[HSE06 hybrid DFT] zinc substituted for gallium or indium at the interface between In0.5Ga0.5As and the InP(001) substrate, 1.43×10¹⁴ atoms/cm²: energy at the In site in bulk InP relative to the main interface site = 0.25 eV, ΔE vs. main interface site (In site, InP atomic layer 1) = 0.06 eV, ΔE (substituting for Ga in In0.5Ga0.5As atomic layer 2, relative to the main interface site) = 0.00 eV, energy at the Ga site in bulk In0.5Ga0.5As relative to the main interface site = -0.04 eV
[r2SCAN meta-GGA] P in place of Si at the interface of NiSi(100) on Si(111), 1.3×10¹⁴ per cm² (remark: the contact is strongly strained; an idealized interface; this method failed its lab check): energy change on moving the impurity from the main interface site to a substitutional site in the silicon interior = 0.70 eV, relative energy ΔE (Si site, Si atomic layer 6, main interface site = 0) = 0.58 eV, energy at the substitutional site in the third Si atomic layer relative to the main interface site = 0.29 eV, substitutional impurity energy in the first atomic plane of silicon, referenced to the principal interfacial site = 0.00 eV, ΔE (substituting for Si in NiSi atomic layer 2, relative to the main interface site) = 0.35 eV, energy at the Si site in bulk NiSi relative to the main interface site = 0.50 eV
[r2SCAN meta-GGA] tin substituted for gallium or indium at the interface between In0.25Ga0.75As and the GaAs(001) substrate, 1.56×10¹⁴ atoms/cm²: energy at the Ga site in bulk In0.25Ga0.75As relative to the main interface site = -0.07 eV
[r2SCAN meta-GGA] substitutional Mg on the Al, Ga or In site at the In0.5Al0.5P/In0.5Ga0.5P(001) heterointerface, 1.55×10¹⁴ atoms/cm²: energy at the In site in bulk In0.5Ga0.5P relative to the main interface site = 0.10 eV, energy at the Ga site in bulk In0.5Ga0.5P relative to the main interface site = -0.04 eV, energy on the Ga site in the eighth atomic layer of In0.5Ga0.5P relative to the main interface site = -0.03 eV, energy with respect to the main interfacial site when substituting for indium in the fourth atomic layer of In0.5Ga0.5P = 0.13 eV, energy with respect to the main interfacial site when substituting for gallium in the fourth atomic layer of In0.5Ga0.5P = 0.00 eV, ΔE (substituting for Ga in In0.5Ga0.5P atomic layer 2, relative to the main interface site) = 0.01 eV
[HSE06 hybrid DFT] substitutional As on the P site at the In0.5Al0.5P/In0.5Ga0.5P(001) interface, 1.55×10¹⁴ atoms/cm²: energy at the P site in bulk In0.5Ga0.5P relative to the main interface site = 0.00 eV, relative energy (substituting for P in atomic layer 3 of In0.5Ga0.5P, vs. main interface site) = 0.00 eV, ΔE vs. main interface site (P site, In0.5Ga0.5P atomic layer 1) = 0.03 eV, energy at the P site in bulk In0.5Al0.5P relative to the main interface site = 0.05 eV
[r2SCAN meta-GGA] Al segregated on the Si site at the C49-TiSi2(021)/Si(110) contact interface, 1.19×10¹⁴ atoms/cm² (remark: the contact is strongly strained; an idealized interface; this method failed its lab check): energy change on moving the impurity from the main interface site to a substitutional site in the silicon interior = 1.18 eV, ΔE vs. main interface site (Si site, atomic layer 5 of Si) = 1.06 eV, energy at the substitutional site in the third Si atomic layer relative to the main interface site = 0.82 eV, substitutional impurity energy in the first atomic plane of silicon, referenced to the principal interfacial site = 0.00 eV, relative energy of the impurity replacing Si in the fourth C49-TiSi2 atomic layer, with respect to the main interface site = 0.10 eV, E(X_Si, bulk C49-TiSi2) − E(main interface site) = 0.04 eV
[r2SCAN meta-GGA] NiSi2(110)/Si(110), H interstitial at the interface, 1.59×10¹⁴ atoms/cm² (remark: another sort of site lies lower; an idealized interface; this method failed its lab check): interstitial energy in the silicon interior with respect to the main interface site = 1.14 eV, relative total energy with the impurity replacing an interfacial Si atom, main interface site as zero = -0.09 eV, ΔE (main interface site → interfacial interstitial site) = 0.00 eV, ΔE vs. main interface site (Si site, NiSi2 atomic layer 1) = -0.07 eV, energy at the Si site in bulk NiSi2 relative to the main interface site = 0.32 eV, E(interstitial in NiSi2 bulk) − E(main interface site) = 1.30 eV
[HSE06 hybrid DFT] CoSi2(110)/Si(110) interface with Al substituted for Si, 1.59×10¹⁴ atoms/cm² (remark: the contact is strongly strained; an idealized interface; the same calculation in r2SCAN failed its lab check): energy change on moving the impurity from the main interface site to a substitutional site in the silicon interior = 1.36 eV, energy at the substitutional site in the third Si atomic layer relative to the main interface site = 0.98 eV, ΔE vs. main interface site (Si site, CoSi2 atomic layer 1) = 0.00 eV, ΔE (substituting for Si in CoSi2 atomic layer 2, relative to the main interface site) = 0.11 eV, energy at the Si site in bulk CoSi2 relative to the main interface site = 0.32 eV
[r2SCAN meta-GGA] Ge in place of Si at the interface of NiSi(100) on Si(111), 1.3×10¹⁴ per cm² (remark: the contact is strongly strained; an idealized interface; this method failed its lab check): energy change on moving the impurity from the main interface site to a substitutional site in the silicon interior = 0.01 eV, relative energy ΔE (Si site, Si atomic layer 6, main interface site = 0) = 0.00 eV, energy at the substitutional site in the third Si atomic layer relative to the main interface site = 0.00 eV, substitutional impurity energy in the first atomic plane of silicon, referenced to the principal interfacial site = 0.12 eV, energy at the Si site in bulk NiSi relative to the main interface site = 0.44 eV
[HSE06 hybrid DFT] In in place of Ge or Si at the interface of Si0.5Ge0.5 on Si(110), 1.19×10¹⁴ per cm² (remark: the alloy is an ordered stand-in): energy change on moving the impurity from the main interface site to a substitutional site in the silicon interior = 0.28 eV, ΔE (substituting for Si in Si0.5Ge0.5 atomic layer 2, relative to the main interface site) = 0.00 eV, ΔE (substituting for Ge in Si0.5Ge0.5 atomic layer 2, relative to the main interface site) = 0.05 eV, energy at the Si site in bulk Si0.5Ge0.5 relative to the main interface site = -0.02 eV
[r2SCAN meta-GGA] bismuth substituted for germanium or silicon at the interface between SiO2 and the Si0.75Ge0.25(001) substrate, 1.66×10¹⁴ atoms/cm² (remark: energies inside the insulator are largely the cost of charging the slab; an idealized interface; this method failed its lab check): energy at the Ge site in bulk Si0.75Ge0.25 relative to the main interface site = 0.04 eV, energy at the Si site in bulk Si0.75Ge0.25 relative to the main interface site = 0.11 eV, relative energy (Si-site substitution in the 6th Si0.75Ge0.25 atomic layer vs. main interfacial site) = 0.17 eV, relative energy (substituting for Si in atomic layer 3 of Si0.75Ge0.25, vs. main interface site) = 0.20 eV, relative energy (substituting for Ge in atomic layer 3 of Si0.75Ge0.25, vs. main interface site) = 0.00 eV, ΔE vs. main interface site (Si site, Si0.75Ge0.25 atomic layer 1) = 2.09 eV
[r2SCAN meta-GGA] tin replacing germanium or silicon at the interface of Si0.5Ge0.5 grown on (001)-oriented germanium, 1.55×10¹⁴ atoms/cm² (remark: the alloy is an ordered stand-in): energy change on moving the impurity from the main interface site to a substitutional site in the germanium interior = 0.02 eV, relative energy ΔE (Ge site, Ge atomic layer 6, main interface site = 0) = 0.02 eV, energy at the substitutional site in the third Ge atomic layer relative to the main interface site = 0.01 eV, energy difference ΔE (substitutional site in the 2nd Ge atomic plane minus main interfacial site) = 0.00 eV, substitutional impurity energy in the first atomic plane of germanium, referenced to the principal interfacial site = 0.02 eV, ΔE vs. main interface site (Ge site, Si0.5Ge0.5 atomic layer 1) = 0.01 eV
[HSE06 hybrid DFT] lead substituted for germanium or silicon at the interface of Si0.5Ge0.5 grown on Si(001), 1.69×10¹⁴ atoms/cm² (remark: the alloy is an ordered stand-in): energy change on moving the impurity from the main interface site to a substitutional site in the silicon interior = 0.05 eV, substitutional impurity energy in the first atomic plane of silicon, referenced to the principal interfacial site = 0.00 eV, ΔE (substituting for Ge in Si0.5Ge0.5 atomic layer 2, relative to the main interface site) = 0.01 eV, energy at the Si site in bulk Si0.5Ge0.5 relative to the main interface site = 0.01 eV
[r2SCAN meta-GGA] interfacial S_Si in the graded model of SiO2 on Si(110), 1.59×10¹⁴ atoms/cm² (remark: another sort of site lies lower; energies inside the oxide are probably several eV too high; a lone dopant may differ; an idealized interface; this method failed its lab check): relative total energy with the impurity replacing an interfacial O atom, main interface site as zero = -2.01 eV, energy at the Si site in bulk SiO2 relative to the main interface site = 8.05 eV, energy at the O site in bulk SiO2 relative to the main interface site = -1.34 eV
[HSE06 hybrid DFT] P in place of Ge at the interface of NiGe(010) on Ge(001), 1.55×10¹⁴ per cm² (remark: a lone dopant may differ; an idealized interface; the same calculation in r2SCAN failed its lab check): energy change on moving the impurity from the main interface site to a substitutional site in the germanium interior = 1.27 eV, energy at the substitutional site in the third Ge atomic layer relative to the main interface site = 0.62 eV, ΔE (substituting for Ge in NiGe atomic layer 2, relative to the main interface site) = 0.00 eV, energy at the Ge site in bulk NiGe relative to the main interface site = 0.28 eV
[HSE06 hybrid DFT] TiC contact, (111) face, on the (000-1) face of 4H-SiC, with boron on silicon sites at the interface, 3.05×10¹⁴ atoms/cm² (remark: a lone dopant may differ; an idealized interface; the same calculation in r2SCAN failed its lab check on Si and Ge): energy difference between the impurity substituting for Si in the 4H-SiC bulk region and the impurity at the main interface site (bulk minus interface) = 1.92 eV, energy difference with respect to the main interface site for an impurity on an Si lattice site in the fourth atomic plane of the 4H polytype of SiC = 0.62 eV, substitutional impurity energy on the Si site in the second atomic layer of 4H-SiC, relative to the main interface site = 0.00 eV
[HSE06 hybrid DFT] Bi substituting for Si at the TiSi(101)/Si(001) interface, 1.69×10¹⁴ atoms/cm² (remark: a nearly equal site gives another shift; an idealized interface; the same calculation in r2SCAN failed its lab check): energy change on moving the impurity from the main interface site to a substitutional site in the silicon interior = 0.82 eV, energy at the substitutional site in the third Si atomic layer relative to the main interface site = 0.38 eV, energy difference ΔE (substitutional site in the 2nd Si atomic plane minus main interfacial site) = 0.00 eV, ΔE vs. main interface site (Si site, TiSi atomic layer 1) = -0.03 eV, energy at the Si site in bulk TiSi relative to the main interface site = 2.14 eV
[HSE06 hybrid DFT] substitutional Sb on the N site at the In0.25Ga0.75N/GaN(0001) interface, 2.85×10¹⁴ atoms/cm²: energy at the N site in bulk GaN relative to the main interface site = 0.63 eV, ΔE vs. main interface site (N site, In0.25Ga0.75N atomic layer 1) = 0.00 eV, energy at the N site in bulk In0.25Ga0.75N relative to the main interface site = 0.12 eV
[HSE06 hybrid DFT] Bi substituting for Ge or Si at the Ge/Si(111) heterointerface, 1.95×10¹⁴ atoms/cm²: energy change on moving the impurity from the main interface site to a substitutional site in the silicon interior = 0.00 eV, energy at the substitutional site in the third Si atomic layer relative to the main interface site = 0.02 eV, substitutional impurity energy in the first atomic plane of silicon, referenced to the principal interfacial site = 0.00 eV, energy change on moving the impurity from the main interface site to a substitutional site in the germanium interior = 0.19 eV
[HSE06 hybrid DFT] substitutional S on the As site at the In0.25Ga0.75As/GaAs(001) interface, 1.56×10¹⁴ atoms/cm²: energy at the As site in bulk GaAs relative to the main interface site = 0.13 eV, ΔE (substituting for As in GaAs atomic layer 2, relative to the main interface site) = 0.11 eV, ΔE vs. main interface site (As site, In0.25Ga0.75As atomic layer 1) = 0.00 eV, energy at the As site in bulk In0.25Ga0.75As relative to the main interface site = -0.04 eV
[r2SCAN meta-GGA] interfacial Hf_Si in the graded model of SiO2 on Si(001), 1.69×10¹⁴ atoms/cm² (remark: a nearly equal site gives another shift; energies inside the oxide are probably several eV too high; an idealized interface; this method failed its lab check): energy change on moving the impurity from the main interface site to a substitutional site in the silicon interior = 3.68 eV, relative energy ΔE (Si site, Si atomic layer 6, main interface site = 0) = 3.66 eV, energy at the substitutional site in the third Si atomic layer relative to the main interface site = 3.33 eV, substitutional impurity energy in the first atomic plane of silicon, referenced to the principal interfacial site = 0.25 eV, relative total energy with the impurity replacing an interfacial Si atom, main interface site as zero = 0.00 eV, energy at the Si site in bulk SiO2 relative to the main interface site = 0.31 eV
[r2SCAN meta-GGA] Sb substituting for Si at the Ti5Si3(10-11)/Si(001) interface, 1.69×10¹⁴ atoms/cm² (remark: the contact is strongly strained; an idealized interface; this method failed its lab check): energy at the Si site in bulk Ti5Si3 relative to the main interface site = 0.47 eV
[r2SCAN meta-GGA] Ni in place of Ti at the interface of C54-TiSi2(010) on Si(001), 1.35×10¹⁴ per cm² (remark: another sort of site lies lower; the contact is strongly strained; an idealized interface; this method failed its lab check): interstitial site energy in the bulk-like region of C54-TiSi2 with respect to the main interface site = 0.40 eV
[HSE06 hybrid DFT] Al_(Ge,Si) at the C49-TiSi2(010)/Si0.5Ge0.5(001) interface, 1.62×10¹⁴ atoms/cm² (remark: a nearly equal site gives another shift; an idealized interface; the same calculation in r2SCAN failed its lab check): energy at the Si site in bulk Si0.5Ge0.5 relative to the main interface site = 1.07 eV, relative energy (substituting for Si in atomic layer 3 of Si0.5Ge0.5, vs. main interface site) = 0.53 eV, ΔE vs. main interface site (Si site, Si0.5Ge0.5 atomic layer 1) = 0.03 eV, ΔE vs. main interface site (Ge site, Si0.5Ge0.5 atomic layer 1) = 0.00 eV, E(X_Si, bulk C49-TiSi2) − E(main interface site) = 0.28 eV